Calculated properties

Formula  Space group  System  Method  Remark  Work function Φ [eV]
intermetallic CoNi2(001) slab  Immm  3.7 Å film  HISS  doubtful: the cells may be in different spin or electronic states, so their differences needn't come from the stated change  3.95
strontium manganese germanide (SrMnGe)  P4/nmm  (100) surface, 6.0 Å film  DFT (PBEsol)  -  2.89
intermetallic Zr5Ru4Cu(110) slab  P4/mmm  9.1 Å film  HSE06 hybrid DFT  -  4.23
intermetallic FeCu8(110) slab  I4/mmm  10.7 Å film  r2SCAN+rVV10  not the ground state  4.59